| Compound | System | Method | Remark | Result |
|---|---|---|---|---|
| dimerized Si(100)-(2×1) with one terminal Si-Cl bond per dimer atom | etch step (*Ge)(*Si)SiCl2 + HCl(g) → (*Ge)SiCl3 + *SiH (HCl breaking the Si-Si back bond; once the site has reacted with 1 Cl2; Ge in place of one of the site's Si neighbours), 1.18 nm² cell | r2SCAN+rVV10 | includes the strain of a crowded layer | newly formed Si–Cl bond distance in the product state 2.04 Å; newly formed Si–H bond distance in the product state 1.49 Å |
| α-cristobalite SiO$_{2}$ cut along the (101) plane and hydroxylated to 4.9 Q³ Si–OH groups per nm² | etch step (*O)3Si(NH2) + HCl(g) → (*O)3SiCl + NH3(g) (HCl replacing NH2), 1.63 nm² cell | r2SCAN+rVV10 | - | newly formed Si–Cl bond distance in the product state 2.04 Å |
| Si$_{0.5}$Ge$_{0.5}$(100)-(2×1) surface, each dimer atom capped by one Cl | etch step (*Ge)(*Si)SiCl2 + HCl(g) → (*Si)SiCl3 + *GeH (HCl breaking the Si-Ge back bond; once the site has reacted with 1 HCl), 1.22 nm² cell | r2SCAN+rVV10 | includes the strain of a crowded layer; one random arrangement of the alloy; other bonds change too | d(Si–Cl) of the new bond in the product 2.05 Å; d(Ge–H) of the new bond in the product 1.74 Å |